Computed values

[PBEsol] NbTa2Si6 (C222), substitutional vanadium on the Nb site, 1-in-4 replacement: density of states within about 0.4 eV of the Fermi level = 0.326 states/eV per atom
[LDA] Al2NP (P3m1), (11-20) surface, 5.2 Å film: computed smallest direct gap = 1.607 eV
[PBE] NbAsO5 (P4/nmm): elastic constant C44 = 37.85 GPa, highest zone-centre vibration of the computed cell = 962.1 cm⁻¹
[PBEsol+D3(BJ)] Ga8Se5S3, neutral vacant S site (site 1 of 3) in a sheet, 32-atom supercell: ionization energy = 5.59 eV
[PBE] Ga4PAs3 (R3m), (11-20) face, 10.1 Å thick: mean distance to the nearest neighbour = 2.431 Å, distance between the film's outermost nuclei = 8.642 Å, shortest distance between two atoms = 2.341 Å
[PBE] RuO2, (100)-oriented slab, approximately 11 Å thick, with Se on the outermost O sites: work function = 5.10 eV
[LDA] CrSBr (Pmmn), sheet, 2 layers: ionization energy = 5.93 eV
[rev-vdW-DF2] AlGaIn2Sb4 (P1), neutral vacant Sb site (next to 1 Al, 2 Ga and 1 In), 32-atom cell, μi = μi(pure element) (remark: doubtful: it includes the strain energy of another functional's geometry): formation energy = 2.28 eV
[MS2] SnSi7 (Cmm2), neutral vacant Si site (site 3 of 5), supercell of 24 atoms, under tin-rich conditions (remark: doubtful: it includes the strain energy of another functional's geometry): formation energy = 4.36 eV
[PBE] Ti5NiBPb2 (Amm2): magnetic moment = 0.23 μB per atom
[LDA] AlGaP2 (R3m), neutral vacant P site (next to 3 Ga and 1 P), 28-atom cell, μi = μi(pure element) (remark: doubtful: it includes the strain energy of another functional's geometry): formation energy = 2.56 eV
[r2SCAN+rVV10] MoWSeTe3 (P21/m), isolated sheet, layer number N = 1: mean distance to the nearest neighbour = 2.628 Å, height between the outermost atoms = 3.678 Å, lattice constant a = 3.486 Å, lattice constant b = 6.026 Å
[Stillinger-Weber (force field)] Zn3Cd2S3Se2 (R3m): lowest optical phonon at the zone centre (negative if imaginary) = 50.03 cm⁻¹
[PET-MAD-S 1.6+D3(BJ) (machine-learned potential)] Sb4S3Se3 (P21/m): bulk modulus = 24 GPa
[r2SCAN] beta-AuSe (C2/m), (010) surface, 7.5 Å film: electron affinity = 5.04 eV
[SCAN] Cd2P3I (C2/c), (001) face, 7.4 Å thick: ionization energy = 4.90 eV
[PBEsol] Cu2SrSb2 (P4/nmm): volume = 21.8 Å³ per atom
[LDA] GeSi2N4 (P21/m), (010) face, 4.4 Å thick: computed smallest direct gap = 0.728 eV
[r2SCAN] HfCl4 (P2/c) (remark: doubtful): hole mass (harmonic mean over directions) = 1.692 m_e
[r2SCAN+rVV10] W2Te3S (Cm), isolated sheet, 2 ML: cleavage energy = 0.33 J/m²
[PBEsol] B2NP (R3m), neutral H in an interstitial position, 28-atom cell, μi = μi(pure element) (remark: doubtful: it includes the strain energy of another functional's geometry): formation energy = 0.81 eV
[MACE-MPA-0 (machine-learned potential)] W3Ge2Si4 (C2/m): volume = 14.1 Å³ per atom
[RPBE] MgSr2B2S6 (C2/m): computed smallest direct gap = 1.819 eV
[MACE-MPA-0 (machine-learned potential)] Te (Pm-3m), (111) face, 7.3 Å thick: surface energy = 0.30 J/m²
[r2SCAN+D3(BJ)] GeSSe (P3m1), isolated sheet, 3 ML (remark: doubtful: the smearing may have much effect on the result): electron affinity = 6.25 eV
[HSE06@PBE] GeSi2O6 (C2), substitutional N on the O site (site 1 of 3), doped with 4.17% nitrogen: computed gap between filled and empty levels = 3.081 eV, net spin moment of the cell = 1 μB, largest spin moment on one atom = 0.297 μB
[PBE+D3(BJ)] Pt2SSe3 (C2/m), sheet, 2 layers: work function = 4.63 eV
[LDA] Sn2AuPt3La2Si2 (C2): density of states within about 0.4 eV of the Fermi level = 0.467 states/eV per atom
[PBEsol] Sc2Ge2S5, isolated sheet: electron affinity = 5.09 eV
[WC] MgCdCl4 (C2/m) (remark: doubtful: it includes the strain energy of another functional's geometry): formation energy = -1.51 eV per atom
[PBE] SnSb, (100)-oriented slab, approximately 15 Å thick, with Pb on the outermost Sn sites: density of states within about 0.2 eV of the Fermi level = 0.447 states/eV per atom
[MACE-MPA-0 (machine-learned potential)] Sn (I4/mmm): elastic constant C44 = 15.75 GPa